Simulation summary

monoclinic HfO2 (space group P21/c), W on Hf's site next to Y on Hf's site, charge -1, spin 1, about C1 symmetry, nucleus: W with 7 O at 1.99 to 2.19 Å, part of the defect and with the most spin by HSE (remark: transition-metal guests' couplings missed their lab check; much of the isotropic part may be the PAW potential's error; the PAW potential made test molecules' isotropic parts too large; the orbital term is left out, and may be large; the isotropic part lacks core polarization; in a test radical the isotropic part was over 25% off the all-electron value) → tungsten-183 isotropic HFCC -179 MHz